{"compound": "reaction Mo((CH3)3CN)2(N(CH3)2)2* → Mo((CH3)3CN)2(N(CH3)2)* + N(CH3)2* on Mo(110) precovered with 24.0 B per nm²", "system": "periodic surface cell of 1.75 square nanometres", "method": "harmonic transition-state theory on RPBE//rev-vdW-DF2", "remark": "the search may have missed a lower arrangement of the layer; may be too fast, as any rise to the separated fragments isn't counted", "decadic logarithm of the forward rate coefficient in s⁻¹ at 200 °C": 11.7, "decadic logarithm of the forward rate coefficient in s⁻¹ at 300 °C": 12.0, "decadic logarithm of the forward rate coefficient in s⁻¹ at 400 °C": 12.1, "log₁₀ of the surface reaction probability per collision from the gas phase at 300 °C": -4.0}
{"compound": "conversion of adsorbed CH₃C and adsorbed oxygen into adsorbed CH₂C and adsorbed OH on Ru(0001)", "method": "harmonic transition-state theory on RPBE//rev-vdW-DF2", "common logarithm of the rate constant of the forward reaction in s⁻¹ per site, at 200 °C and unit coverages": -4.6, "common logarithm of the rate constant of the forward reaction in s⁻¹ per site, at 300 °C and unit coverages": -1.7, "common logarithm of the rate constant of the forward reaction in s⁻¹ per site, at 400 °C and unit coverages": 0.4, "log10 of the reverse rate coefficient in s⁻¹ per surface site at 300 °C, for unit coverages of the reacting species": 5.2}